First-principles data

With HSE, we obtain for Sc23SnSe24S24 in P1 a computed electronic band gap of 0.70 eV.
Calculations on Pd7PtIn2Al2 in Pm with r2SCAN+rVV10 yield a density ρ of 11.05 g/cm3, an energy above the lowest-energy combination of other phases of 27 meV per atom, an energy of cohesion of 4.86 eV atom⁻¹ and a N(EF) of 0.41 per eV per atom.
With GGA-PBEsol, we obtain for Au2Ti7N6 in P-3m1, no. 164 a magnetic moment of 0.00 Bohr magnetons per atom.
With r²SCAN, we obtain for MnPd15S16 in I-4 a formation energy per atom of -0.49 eV atom⁻¹.
With r²SCAN, we obtain for Li31MnO8Cl16 in P4mm, no. 99 a formation energy per atom of -1.95 eV atom⁻¹.
With r²SCAN, we obtain for Hf2Co3Ni in R-3m, no. 166 a bulk modulus of 177 GPa.
Calculations on ScCu4Ag in F-43m, no. 216 with r²SCAN yield a volume of 13.9 Å^3/atom.
With the study of adsorption in HSE06 (starting from r2SCAN's structures), we obtain for the (100) surface of spinel MgGa2O4 in Fd-3m a NH3 adsorption energy (HSE06) of -0.64 eV.
Calculations on the Pa3P4 (211) surface in I-43d, no. 220 with r²SCAN yield a surface energy γ of 1.35 J m⁻².
Calculations on SiS2 in Pn-3m, no. 224 with HSE yield a formation energy per atom of -0.72 eV atom⁻¹. In experiments on SiS2 (Ibam), the formation enthalpy is -250.6 kJ/mol (298 K).
With r²SCAN, we obtain for Ni3Nb7O20 in Cm, no. 8 a density ρ of 5.59 g/cm3, an energy of cohesion of 6.41 eV atom⁻¹ and a N(EF) of 0.084 per eV per atom.
Calculations on LaScO3 in P63/mmc, no. 194 with HSE yield a formation energy per atom of -3.59 eV atom⁻¹.